Calculated properties

We ran DFT-PBEsol on Li2 Mg1 Se4 Zr1 (space group P2/m, #10) and found that its bulk modulus is 48 GPa.